DFT (PBE) predicts that cubic CsSrCl3 in Pm-3m has a magnetization M of 0.0 μB per atom. DFT (r2SCAN) predicts that diaspore-type Fe(OH)F has a magnetization M of 0.0 μB per atom. DFT (r2SCAN) gives zinc gallate spinel a magnetization M of 0.0 μB per atom. r2SCAN+U predicts that Mn₂SnVO₆ in No. 1 has a magnetization M of 0.0 μB per atom. r2SCAN+rVV10 predicts that Pb4S3Br2 in Cmcm has a magnetization M of 0.0 μB per atom. DFT (PBE) gives Na₃AlAs₂ in No. 72 a magnetization M of 0.0 μB per atom. HSEsol predicts that KMgAs in No. 194 has a magnetization M of 0.0 μB per atom. r2SCAN+rVV10 predicts that Cs₃PtI in No. 161 has a magnetization M of 0.0 μB per atom. DFT (r2SCAN) gives ZrTiB₄ in No. 191 a magnetization M of 0.0 μB per atom. DFT (PBE) gives RhSb in No. 194 a magnetization M of 0.0 μB per atom. DFT (r2SCAN) gives SrSiOS₂ in No. 8 a magnetization M of 0.0 μB per atom. DFT (r2SCAN) predicts that Sr3CaSn2 in P42/mcm has a magnetization M of 0.0 μB per atom.